Calculated properties

| Crystal | Space group | Case | Theory | Theoretical band gap [eV] |
|---|---|---|---|---|
| C4H12Si | Pnma | at 2 GPa | r2SCAN+D3(BJ) | 6.75 |
| RuCaN3 | #63 | same cell size and shape as CaFeN3 | LDA | 0.00 |